Relaxed structures from a DFT study of N on O's site next to Y on Zr's site in ZrO2 (P21/c); on the O site with 3 Zr at a mean 2.09 Å

They can include metastable forms, forms that only their symmetry keeps from distorting, and reference structures, such as a clean host or a free molecule. Many lattices were held, and may come from another functional. Learned potentials proposed many of the starting structures, and made any amorphous part.

A supercell with the defect (1 N, 95 O, 1 Y and 47 Zr atoms, charge +1, net moment 1 μB), relaxed in HSE06:
144
Lattice="-4.2917 -10.4497 -5.2508 4.2917 -10.4497 5.2508 -11.1685 5.2249 5.2802" pbc="T T T"
Zr -3.373 -10.219 -3.706
O -4.939 -9.095 -2.748
O -4.511 -6.567 -2.502
O -4.447 -11.762 -2.446
O -2.64 -4.347 -1.852
O -2.556 -14.761 -1.839
O -7.784 -9.53 -1.825
O -2.6 -9.532 -1.835
Zr -6.066 -10.657 -1.543
Zr -6.113 -5.485 -1.522
Zr -3.809 -13.29 -1.09
Zr -8.99 -8.067 -1.084
Zr -3.822 -8.055 -1.096
O -2.095 -17.379 -0.782
O -7.255 -12.15 -0.794
O -2.098 -12.161 -0.781
O -12.427 -6.933 -0.767
O -2.109 -6.933 -0.777
O -7.296 -6.928 -0.749
O -0.182 -4.005 -0.159
O -0.185 -19.547 -0.103
O -5.391 -14.404 -0.097
O -0.199 -14.38 -0.12
O -10.545 -9.181 -0.095
O -5.386 -9.177 -0.124
O -0.232 -9.181 -0.097
O -10.546 -3.951 -0.098
O -5.499 -3.993 -0.133
O -4.933 -11.722 0.142
O -4.936 -6.504 0.127
O -10.098 -6.494 0.155
O -3.153 -3.498 0.644
O -3.054 -13.973 0.791
O -8.197 -8.753 0.791
O -3.055 -8.731 0.797
O -13.324 -3.508 0.818
O -8.212 -3.526 0.803
Zr -1.343 -18.043 1.112
Zr -6.485 -12.83 1.109
Zr -1.373 -12.834 1.093
Zr -11.651 -7.618 1.135
Zr -6.497 -7.622 1.117
Zr -1.358 -7.6 1.108
Zr -11.621 -2.395 1.143
Zr -6.5 -2.406 1.116
Y -1.306 -2.476 1.161
Zr -4.273 -15.451 1.538
Zr 0.928 -15.464 1.52
Zr -9.394 -10.215 1.545
Zr -4.257 -10.229 1.519
Zr 0.812 -10.204 1.55
Zr -4.246 -4.99 1.505
Zr 0.938 -5.031 1.533
Zr -4.241 0.216 1.536
Zr -9.399 -5.01 1.556
O -2.567 -16.582 1.847
O -2.571 -11.348 1.838
O -2.529 -6.098 1.831
O -2.537 -0.804 1.795
O -7.7 -11.356 1.87
O -7.73 -6.184 1.918
O -12.845 -6.123 1.871
O -7.692 -0.92 1.874
O -0.696 -14.358 2.488
O -5.836 -14.326 2.523
O -10.953 -9.109 2.531
O -5.813 -9.104 2.516
O -0.654 -9.123 2.506
O -10.956 -3.892 2.547
O -5.806 -3.888 2.508
O -5.833 1.341 2.525
O -0.585 -3.964 2.584
O -0.296 -11.803 2.743
O -5.372 -17.016 2.767
O -10.491 -11.792 2.769
O -5.363 -11.787 2.766
O -10.516 -6.569 2.796
O -5.363 -6.561 2.754
O -0.204 -6.598 2.761
O -10.502 -1.361 2.787
O -5.358 -1.343 2.757
O -8.65 -14.777 3.429
O -3.506 -14.773 3.415
O 1.715 -9.565 3.417
O -8.593 -9.483 3.419
O -3.486 -9.545 3.421
O -8.606 -4.296 3.413
O -3.441 -4.283 3.37
O -8.622 0.898 3.443
N 2.174 -12.143 3.61
Zr -6.91 -10.657 3.728
Zr -6.92 -5.438 3.749
Zr -1.752 -5.444 3.736
Zr -6.93 -15.896 3.754
Zr -12.057 -10.662 3.759
Zr -1.81 -10.677 3.751
Zr -12.08 -5.447 3.76
Zr -12.076 -0.241 3.757
Zr -6.916 -0.225 3.753
Zr 0.311 -13.374 4.076
Zr -4.65 -8.04 4.145
Zr -4.658 -2.829 4.144
Zr -4.692 -13.29 4.166
Zr -9.765 -13.228 4.187
Zr 0.497 -8.058 4.174
Zr -9.825 -8.047 4.201
Zr -9.826 -2.856 4.19
Zr -9.828 2.389 4.167
O -2.991 -12.16 4.487
O -8.102 -12.131 4.499
O -2.966 -6.932 4.467
O -8.135 -1.718 4.512
O -8.197 -6.789 4.684
O -1.088 -9.185 5.132
O -6.22 -3.959 5.134
O -6.248 -9.151 5.151
O -10.967 4.026 5.319
O -10.927 -11.697 5.402
O -5.782 -11.702 5.398
O -0.636 -11.746 5.36
O -10.945 -6.478 5.436
O -5.766 -6.508 5.365
O -0.636 -6.5 5.384
O -10.931 -1.305 5.421
O -5.789 -1.269 5.388
O -9.003 -8.794 6.037
O 1.24 -8.71 6.046
O -3.892 -3.515 6.031
O -3.909 -8.744 6.051
O -9.009 -3.652 6.07
O -9.076 1.726 6.066
Zr -7.267 -7.715 6.334
Zr -2.193 -7.629 6.366
Zr -7.341 -2.39 6.358
Zr -5.074 -10.249 6.807
Zr -5.064 -5.009 6.76
O -8.544 -11.367 7.121
O -3.395 -6.13 7.099
O -8.544 -0.936 7.123
O -8.832 -6.535 7.576
O -6.651 -9.128 7.775
O -6.659 -3.882 7.752
O -6.254 -6.551 7.943
Zr -7.602 -5.266 9.029
